{"formula": "3-atom iridium cluster on an unsupported MoS2 monolayer with one out of 16 upper-layer S atoms missing", "case": "lowest-energy geometry found, no chemical reaction with the support", "xc": "r2SCAN+rVV10", "remark": "this method missed its lab check", "energy per atom relative to the bulk metal [eV]": 2.25, "binding energy per atom against free atoms (positive if bound) [eV]": 5.33}